Calculated properties

cadmium(II) telluride (CdTe), $\mathrm{Ag_{Cd}}$-$\mathrm{P_{Te}}$, charge state +2 | r2SCAN (remark: such values missed their lab check, which had only other elements) | mean initial-state Te 3d binding energy shift of 2 atoms at 3.3 Å from the defect centre, relative to the pristine crystal: 1.08 eV | initial-state Te 3d BE shift vs. pristine bulk (one atom, 4.1 Å from defect center): 0.15 eV | initial-state Cd 3d BE shift vs. pristine bulk (one atom, 4.2 Å from defect center): 0.80 eV | mean initial-state Cd 3d binding energy shift of 2 atoms at 4.4 Å from the defect centre, relative to the pristine crystal: 0.85 eV | initial-state Cd 3d BE shift vs. pristine bulk (one atom, 4.6 Å from defect center): 0.59 eV | mean initial-state Cd 3d binding energy shift of 2 atoms at 4.9 Å from the defect centre, relative to the pristine crystal: 0.43 eV